DFT results

At the RPBE//rev-vdW-DF2 level, the reaction AlH3I* → AlH3* + I* on Al/Cu-terminated η2-CuAl(001) (axes b < c < a) shows a barrier height from the adsorbed reactant to the transition state of 0.65 eV.